Simulation summary

r²SCAN run on orthorhombic Pr2Zn3Ge6 (space group Cmcm) finished: plasma energy = 2.86 eV, rms band velocity at the Fermi level = 5.36 ×10⁵ m/s, figure of merit ρ_0λ = 35.7 ×10⁻¹⁶ Ω m², plasma frequency along the direction where it is lowest = 1.66 eV, Drude plasma energy (maximum over directions) = 3.40 eV, figure of merit ρλ along the optimal transport axis = 26.5 ×10⁻¹⁶ Ω m²
r2SCAN+rVV10 run on K3NdSm2S6 (space group C2/m) finished: shortest Sm–S distance = 2.82 angstrom, shortest Nd–S distance = 2.85 angstrom, shortest K–S distance = 3.17 angstrom
r2SCAN with spin–orbit coupling run on monoclinic Ba2Zn2P3 (space group C2/m) finished: r²SCAN energy gap with spin-orbit interaction = 0.25 eV
r2SCAN+rVV10 run on PbMgSn2Br8 (space group P2/m) finished: electric field gradient (EFG) V_zz at tin nuclei = 1.62 ×10²¹ V/m², Sn-site field-gradient asymmetry parameter = 0.89
r²SCAN run on Hf2MoB2 (space group Immm) finished: plasma energy = 5.06 eV, rms band velocity at the Fermi level = 5.78 ×10⁵ m/s, figure of merit ρ_0λ = 11.8 ×10⁻¹⁶ Ω m², plasma frequency along the direction where it is lowest = 4.82 eV, Drude plasma energy (maximum over directions) = 5.22 eV, figure of merit ρλ along the optimal transport axis = 10.2 ×10⁻¹⁶ Ω m²
r2SCAN+rVV10 run on Rb2Cr2TiSe6 (space group C2/m) finished: energy above hull (E_hull) = 14 meV/atom, cohesive energy E_c = 3.94 eV per atom, mass per unit volume = 4.65 g/cm^3
r²SCAN run on orthorhombic Ca3Al11 (space group Immm) finished: unscreened intraband plasma energy = 4.61 eV, minimum unscreened plasma energy over polarizations = 3.91 eV, lowest volume plasmon energy E_p = 13.75 eV, plasmonic quality factor −ε_1/ε_2 at 633 nm = 0.10, solar-weighted absorptance of an optically thick sample = 32 %, daylight transmittance of a 10 nm film = 13 %
HSE run on hexagonal Mg2NiSn (space group P63/mmc) finished: calculated band gap = 0.0 eV
r²SCAN run on orthorhombic CuGa6 (space group Cmcm) (remark: elastically unstable) finished: mass per unit volume = 6.69 g/cm^3
r2SCAN+rVV10 run on trigonal KSrPuBr6 (space group P-31c) finished: formation enthalpy = -2.1 eV per atom
r²SCAN run on monoclinic La2Nb3Si4 (space group P21/c) finished: unscreened intraband plasma energy = 2.14 eV, minimum unscreened plasma energy over polarizations = 1.81 eV, lowest volume plasmon energy E_p = 15.70 eV, solar-weighted absorptance of an optically thick sample = 47 %, daylight transmittance of a 10 nm film = 24 %, energy width ΔE of the hyperbolic window = 0.00 eV
r²SCAN run on rock salt calcium monosulfide (space group Fm-3m) finished: m_e* = 0.43 m₀